| compound | symmetry | case | functional | remark | result |
|---|---|---|---|---|---|
| unpassivated silicon (100) in the p(2×2) tilted-dimer structure | - | C atom (bonded to O and 2 C, and to Si of the surface) of intact adsorbed acetone, θ = 0.85 nm⁻² | PBEsol ΔSCF on r²SCAN+rVV10 geometries | not checked against measurements | core-level C 1s binding-energy shift (relative to C bonded to O and 2 C in gaseous acetone) -3.15 eV |
| Ru(0001), with a quarter layer of O in hcp hollows (2×2) | - | C atom (bonded to 2 H and 2 C; 1.9 Å above the adsorbate-free surface's top heavy atom) of intact adsorbed butanal, coverage 0.99 per nm² | RPBE ΔSCF on r²SCAN+rVV10 geometries | not checked against measurements | core-level C 1s binding-energy shift (relative to C bonded to 2 H and 2 C in gaseous butanal, 1.50 and 1.52 Å from its heavy neighbours, after adding the adsorbate-free surface's work function) -1.74 eV |
| pristine (0001) facet of α-phase Al₂O₃ | - | C atom (in C4H10Ga; bonded to 2 H, C and Ga) of reacted GaEt3 (split into C4H10Ga (on Al and O) and C2H5 (on Al)), θ = 0.73 nm⁻² | HSE06 ΔSCF on r²SCAN+rVV10 geometries | not checked against measurements; other products may be lower | core-level C 1s binding-energy shift (relative to C bonded to 2 H, C and Ga in gaseous GaEt3) 0.26 eV |
| dehydrated amorphous SiO₂ surface exposing strained silicon atoms and bearing 1.4 free OH groups per square nanometer | - | C atom (bonded to H, N and C, and to Si of the surface) of intact adsorbed pyrrole, θ = 0.69 nm⁻² | HSE06 ΔSCF on r²SCAN+rVV10 geometries | not checked against measurements; one small patch, and a learned potential made the glass; the surface is metastable, as it has a lower form | core-level C 1s binding-energy shift (relative to C bonded to H, N and C in gaseous pyrrole) 1.34 eV |
| bare (110)-oriented molybdenum surface | - | C atom (in CO; bonded to O, and to 3 Mo of the surface) of the adsorbed product of the step Ru(dmbd)(CO)3 → Ru(dmbd)(CO)2* + CO* (dmbd = 2,3-dimethylbutadiene), θ = 0.89 nm⁻² | PBEsol ΔSCF on r²SCAN+rVV10 geometries | not checked against measurements; the product may have lower forms | C 1s XPS chemical shift vs. C bonded to O and Ru in the free Ru(dmbd)(CO)₃ molecule, corrected by adding the bare surface's work function -3.54 eV |
| hydroxylated m-HfO₂(-111) slab with 2.3 singly coordinated and 2.3 bridge-bonded OH groups per nm² of surface | - | C atom (bonded to H, O and C) of intact adsorbed benzaldehyde, θ = 0.76 nm⁻² | r²SCAN ΔSCF on r²SCAN+rVV10 geometries | not checked against measurements; less sure, as electrons probably drifted into a level that the hole pulls down | core-level C 1s binding-energy shift (relative to C bonded to H, O and C in gaseous benzaldehyde) 0.03 eV; final-state (screening) part of the C 1s shift (relative to C bonded to H, O and C in gaseous benzaldehyde) -1.66 eV |
| β-Si₃N₄(0001) surface with 6.0 NH₂ and 6.0 NH groups per nm² | - | C atom (in CH3; bonded to 3 H, and to N of the surface) of reacted CH2 (turned into CH3 (with H from the slab, on N)), θ = 0.67 nm⁻² | PBEsol ΔSCF on r²SCAN+rVV10 geometries | not checked against measurements; other products may be lower | shift in C 1s core ionisation energy relative to carbon attached to 4 H in CH₄ gas -1.04 eV |
| adsorbate-free (111) surface of CoSi₂ with Si/Co/Si as its top three atomic layers | - | C atom (bonded to 2 H and C, and to Si of the surface; one of 2 alike) of intact adsorbed C2H4, θ = 0.91 nm⁻² | RPBE ΔSCF on r²SCAN+rVV10 geometries | not checked against measurements | binding-energy shift ΔEB of the C 1s level from that of C bound to 2 H and one C in gaseous C₂H₄ after addition of the adsorbate-free surface's work function φ -2.19 eV |
| buckled-dimer Si₀.₅Ge₀.₅(100)p(2×2) surface without adsorbates | - | C atom (bonded to 2 C and O) of intact adsorbed hexafluoroacetylacetone (enol), θ = 0.82 nm⁻² | PBEsol ΔSCF on r²SCAN+rVV10 geometries | not checked against measurements; one random arrangement of the alloy; less sure, as electrons probably drifted into a level that the hole pulls down | C 1s BE shift from the C site in an isolated Hhfac molecule coordinated to O and 2 C (adjacent non-hydrogen atoms at 1.23, 1.43 and 1.54 Å) -2.94 eV |
| bare a-InGaZnO₄ | - | C atom (bonded to H and 2 C; one of 3 alike) of intact adsorbed pyridine, θ = 0.86 nm⁻² | r²SCAN ΔSCF on r²SCAN+rVV10 geometries | not checked against measurements; one small patch, and a learned potential made the glass | core-level C 1s binding-energy shift (relative to C bonded to H and 2 C in gaseous pyridine, 1.39 and 1.39 Å from its heavy neighbours) 0.75 eV; initial-state part of the C 1s shift (relative to C bonded to H and 2 C in gaseous pyridine, 1.39 and 1.39 Å from its heavy neighbours) 1.78 eV; final-state (screening) part of the C 1s shift (relative to C bonded to H and 2 C in gaseous pyridine, 1.39 and 1.39 Å from its heavy neighbours) -1.03 eV |
| Ir(111) surface with a 1/4 ML (2×2) oxygen overlayer in fcc hollow sites | - | C atom (in C4H12NSi; bonded to 3 H and Si; one of 2 alike) of reacted SiMe3(NMe2) (split into C4H12NSi (on Ir and O) and CH3 (on O)), θ = 0.98 nm⁻² | RPBE ΔSCF on r²SCAN+rVV10 geometries | not checked against measurements; other products may be lower; the hole is probably overscreened in this small cell | shift in carbon 1s binding energy, after adding the work function of the surface without adsorbate, from that of C bonded to 3 H and one Si in N,N-dimethyltrimethylsilylamine vapour 0.05 eV |
| 4H-SiC | P6₃mc | C_{Si}, 4H polytype, charge 0, on the Si site with 4 C at 1.88 to 1.89 Å, atom: C with 4 C at 1.67 to 1.68 Å, part of the defect | PBEsol ΔSCF on r²SCAN geometries | such values missed their lab check | C 1s core-level binding energy shift relative to the average over C sites in the perfect crystal 3.25 eV |
| bare (110)-oriented tungsten surface | - | C atom (in C6H6N; bonded to N and 2 C, and to W of the surface) of the adsorbed product of the step aniline → NHPh* + H* (aniline dissociates at a bond to H), θ = 0.88 nm⁻² | r²SCAN ΔSCF on r²SCAN+rVV10 geometries | not checked against measurements; the product may have lower forms | core-level C 1s binding-energy shift (relative to C bonded to N and 2 C in gaseous aniline, after adding the adsorbate-free surface's work function) -1.08 eV; initial-state part of the C 1s shift (relative to C bonded to N and 2 C in gaseous aniline, after adding the adsorbate-free surface's work function) 2.03 eV; final-state (screening) part of the C 1s shift (relative to C bonded to N and 2 C in gaseous aniline, after adding the adsorbate-free surface's work function) -3.11 eV |
| bare NiAl(110) | - | C atom (bonded to 3 H and C) of intact adsorbed EtCOOH, coverage 1.08 per nm² | PBEsol ΔSCF on r²SCAN+rVV10 geometries | not checked against measurements; the hole is probably overscreened in this small cell; a charge-transfer final state, so the main line may lie higher | C 1s BE shift referenced to C with 3 H and one C as bonded neighbours in propanoic acid vapour, after addition of the adsorbate-free substrate's work function -0.09 eV |
| clean GaAs(110) surface | - | C atom (in C2H6N; bonded to 3 H and N; one of 2 alike) of the adsorbed product of the step SiMe3(NMe2) → SiMe3* + NMe2*, θ = 0.74 nm⁻² | PBEsol ΔSCF on r²SCAN+rVV10 geometries | not checked against measurements; the product may have lower forms | shift in carbon 1s binding energy from its value for C bonded to 3 H and one N in N,N-dimethyltrimethylsilylamine vapour -1.42 eV |
| bare Ge(100), with buckled dimers (p(2×2)) | - | C atom (in C3H9Si; bonded to 3 H and Si; one of 3 alike) of the adsorbed product of the step SiMe3(NMe2) → SiMe3* + NMe2*, coverage 0.78 per nm² | PBEsol ΔSCF on r²SCAN+rVV10 geometries | not checked against measurements; the product may have lower forms | shift in carbon 1s binding energy from its value for C bonded to 3 H and one Si in N,N-dimethyltrimethylsilylamine vapour -1.03 eV |